Mg₅RhAu₂ [#55] by DFT (r2SCAN) -> enthalpy of formation -0.5 eV/atom
Na₄CoIr₃S₈ [#166] by DFT (r2SCAN) -> enthalpy of formation -0.8 eV/atom
ZnInGaTe₃S [#1] by r2SCAN+rVV10 -> enthalpy of formation -0.5 eV/atom
Rh₃Bi₂S₂ [#199] by DFT (r2SCAN) -> enthalpy of formation -0.4 eV/atom